| compound | space group | system | method | result |
|---|---|---|---|---|
| Na2ZrTeO6 | R-3 | indium on the zirconium site, 1 in 4 | MGGAC | net spin moment of the cell 0.993 μB; largest spin moment on one atom 0.072 μB |
| CoFe2Se4 | C2/m | - | HSE06 | net magnetic moment 1.00 μB/atom |